With PBEsol, we obtain for Ni10SiGe in P-1, #2 a mean separation ⟨d⟩ between germanium and its 12 closest neighbors of 2.476 Å.